Task: estimate the PBE0-D3(BJ)/SMD//B3LYP-D4 result for the reaction Si(SiH3)(OH)2-SiH3 + F⁻ (Si-Si cleavage, aqueous, Si cluster model) (extra explicit waters: 4, etchant: 1 M, mechanism: associative) (remark: this method missed its lab check).
Answer: Gibbs free energy of the reactant complex relative to the separated reactants at 25 °C 2.1 kJ mol⁻¹, free energy of the Si–F bond-forming transition state TS1 relative to the isolated reactants at 25 °C 44.4 kJ mol⁻¹, ΔG(INT1, adduct) at 25 °C relative to separated reactants 28.3 kJ mol⁻¹, Gibbs energy change from the separated reactants to transition state 2 (Si–Si bond scission) at 25 °C 40.3 kJ mol⁻¹, ΔG(IM2) relative to isolated reactants (bond cleaved, new group on central atom, T = 25 °C) 21.9 kJ mol⁻¹ and relative free energy of the product complex (PC) at 25 °C, with the sum of the isolated reactants set to zero -70.1 kJ mol⁻¹

Task: estimate the r²SCAN+rVV10 result for the band of the Si-O stretch of OH bonded to Si (mixed with the motion of the slab's own bonds; the higher in wavenumber of 2 such; 2 modes per cell) at the reacting site before the step O-HfCl3* + HCOOH → O-HfCl2(O2CH)* + HCl (earlier: HfCl4 binds at O-H and loses Cl as HCl) on alpha-cristobalite SiO2 (101) surface carrying 4.9 × 10¹⁴ single silanols/cm² (slab model with a cell area of 1.6 nm²).
Answer: ⟨d⟩ of the stretching bonds 1.615 Å, Cartesian force constant of the bonded pair projected onto the bond axis 28.7 eV/Å² and contribution of the assigned motion to the band 70 %

Task: estimate the r²SCAN+rVV10 result for a supported Nb_3 cluster on a single layer of MoSe2 (without surface reaction) (remark: this method missed its lab check; the heaped form may be barely stable, or a saddle).
Answer: energy of the heaped or upright form relative to the flat-lying form 1.42 eV

Task: estimate the binary-encounter-Bethe (BEB) theory on G0W0 levels//ωB97X-D3(BJ) result for gaseous OsCp (name: (cyclopentadienyl)osmium) (remark: not checked against measurements; a structure keeps a stray imaginary mode).
Answer: peak electron-impact total ionization cross section (TICS) 20.1 Å² and electron kinetic energy at the ionisation cross-section peak (E_peak) 66 eV

Q: What does optB88-vdW//rev-vdW-DF2 give for the reaction Mo(CH2CHCH2)Cp(CO)2* → Mo(CH2CCH2)Cp(CO)2* + H* on Mo(111) (remark: the same calculation in rev-vdW-DF2 missed its lab check; the barrier may be far too high, as the path may not begin at the reactant's lowest pose)?
A: The forward activation barrier from the adsorbed reactant is 0.85 eV and the apparent activation barrier, referenced to the gas-phase reactant is -3.76 eV.

Task: estimate the r²SCAN-D4//ωB97X-D3(BJ) result for the gas-phase ligand exchange Ru(acac)2(CO)2 + SiH(CH3)3 → RuH(acac)(CO)2 + Si(CH3)3(OC(CH3)(CHC(CH3)(O))) (acac: acetylacetonate) (remark: not checked against measurements; part of the path wasn't followed, so the barrier may be higher).
Answer: enthalpy of activation at 298 K (singlet pathway, from separated reactants) 71.4 kJ mol⁻¹

Q: What does r²SCAN+rVV10 give for the reaction Si-O + H2 → Si-H + H-O of one molecule with one Si-O bond in non-crystalline Hf2Si2O5N2 (transition state for one representative 1.63 Å bond, attacked Si coordinated to 1 O and 3 N, leaving O coordinated to 2 Si at 132° to that bond) (remark: a learned potential made the glass; the highest of 2 saddles; the attacked bond doesn't fully break; a higher saddle may lie on the way; the search may have missed a lower form)?
A: The d(Si–O) between the attacked and leaving atoms is 1.84 Å, the separation between the Si under attack and the incoming molecule's attacking H is 1.53 Å, the H(attacking)–H(transferred) distance is 2.36 Å and the separation between the departing oxygen and the hydrogen being transferred is 0.98 Å.

Q: What does RPBE//rev-vdW-DF2 give for splitting of Ti(CH2)(CH3)* into Ti(CH3)* + CH2* on the mixed silicon/titanium-terminated Ti5Si3(0001) surface (remark: this method puts whole depositions too far uphill; the program warned about an electronic state)?
A: The reaction energy with each species adsorbed separately is -0.18 eV.

Q: What does RPBE on rescaled PBEsol geometries give for the H adatom on the (111) surface of Co (space group Fm-3m) (unreconstructed vicinal (332) surface, close-packed B-type steps (triangular microfacet), terrace width 11.3 Å, one H atom per 7.3 Å of step length) (remark: the same calculation in r2SCAN+rVV10 missed its lab check; the binding is too near zero to tell its sign)?
A: The step binding energy (most stable step site vs. most stable terrace site, positive if the step is favored) is 0.04 eV, the change in step energy per unit length on moving H from the terrace to the step is -6 meV/Å, the log₁₀(θ_step/θ_terrace) for the most favorable step and terrace sites in the dilute Boltzmann limit at 25 °C is 0.7, the log₁₀(θ_step/θ_terrace) for the most favorable step and terrace sites in the dilute Boltzmann limit at 200 °C is 0.4 and the log₁₀(θ_step/θ_terrace) for the most favorable step and terrace sites in the dilute Boltzmann limit at 400 °C is 0.3.

Task: estimate the finite-field PBEsol result for those unreacted N-H bonds that were held in place (16 per cell) around the step N-H* + Hf(NEtMe)4 → N-Hf(NEtMe)3* + HNEtMe on β-Si3N4(0001) with 6.0 NH2 and 6.0 NH per nm² (1.5 nm² cell) (remark: not checked against measurements; the product may have lower forms; each bond is taken as a local mode).
Answer: total stretching-mode intensity IIR after the reaction step (surface-normal field) 154 km/mol

Task: estimate the HSE06 result for the V_{O}–Si_{Hf} pair in ferroelectric orthorhombic HfO2 (charge -1, spin 1/2, on the O site with 3 Hf at a mean 2.10 Å, about C1 symmetry, nucleus: O with 3 Hf at 2.02 to 2.09 Å, 3.05 Å from the atom with the most spin) (remark: the electron may be partly the host's own).
Answer: principal component of A(¹⁷O) with the smallest absolute value -11.7 MHz, principal component of A(¹⁷O) with the second-largest magnitude -11.7 MHz, ¹⁷O HFC principal value Aii (greatest in magnitude) -16.1 MHz and core-polarization contribution to the ¹⁷O isotropic hyperfine coupling constant 0.77 MHz

Q: What does HSE06 on r²SCAN geometries give for Ar interstitial at the perfect 60° dislocation in Si (space group Fd-3m) (Burgers vector 1/2⟨110⟩, line along ⟨110⟩, glide plane (111), core structure: glide set, with a 5/7 ring and its core atoms paired along the line, one defect per 15.4 Å of line) (remark: the same calculation in r2SCAN missed its lab check)?
A: The dislocation binding energy of the defect with charge 0, positive if attractive is 4.70 eV.

Task: estimate the PBEsol result for the Ru(0001)/Ti(0001) coincidence interface with a solute Zn atom (1 solute per 1.01 nm², 16:13 surface unit cell match, twist angle 13.9°, Ti strain 2.2% and 2.2%) (remark: the same calculation in r2SCAN missed its lab check; an idealized interface, with no sites tried inside the Ti; the conductor would break within itself first).
Answer: Rice-Wang strengthening energy per solute atom (positive = strengthening, negative = embrittling), solute remaining on the Ti surface -0.32 eV

Task: estimate the B3LYP-D4/C-PCM result for the aqueous cleavage of the Sn-O bond of Sn(OH)F2-OSn(OH)3 (a cluster model of SnO2) by F⁻ (3 further explicit waters, etchant at 1 mol/L, a path on which the metal first binds the new group) (remark: this method missed its lab check; the metal has fewer neighbors than in many solids, so may react far more easily than its film; the metal may hold too few waters; ωB97M-V's barriers on metals are below measured ones; forms with a further bridge, which can be much lower, were left out).
Answer: ΔG at 25 °C from the lower to the upper of the two points defining the ωB97M-V barrier 69.9 kJ mol⁻¹

Q: What does rev-vdW-DF2 give for NH2NH* on hfac-precovered Ir(111) (1.9 hfac/nm²) (1.61 nm² cell, hfac: hexafluoroacetylacetonate)?
A: The nearest-neighbour N_ads–Ir_surf distance is 2.10 Å, the r(N–H) within the adsorbate is 1.03 Å and the N-N bond length of the adsorbed species is 1.45 Å.

Task: estimate the ωB97M-V//ωB97X-D3(BJ) result for gaseous SbCl3(NMe3) (name: trichloro(trimethylamine)antimony).
Answer: weight of Sb-centered 5p orbitals in the relaxed anion's excess-electron orbital 77 %, weight of Cl-centered 3p orbitals in the relaxed anion's excess-electron orbital 21 % and root-mean-square radius of the excess electron's orbital at the optimized anion geometry 2.0 Å